1. sodium thiophosphate, thin film exposing the (001) face, around 14 Å in thickness, indices relative to the ordered structure's axes, outermost S exchanged for Te: PBEsol mean NN distance 2.396 angstrom, vertical distance between the top and bottom atoms 13.72 angstrom, minimum distance d_min from a substitution site to any atom in the rest of the slab 2.459 angstrom
2. ordered In0.5Ga0.5S [R3m], isolated sheet, 4L: PBE+D3(BJ) mean NN distance 2.446 angstrom, vertical distance between the top and bottom atoms 28.63 angstrom, average interlayer spacing 7.896 angstrom